First-principles data

triclinic Mg2ZnCoF8 (space group P-1)
functional: LDA+U
remark: doubtful: it includes the strain energy of another functional's geometry
energy of mixing from Mg3CoF8 and Zn3CoF8 in the C2/m structure: 0.537 meV/atom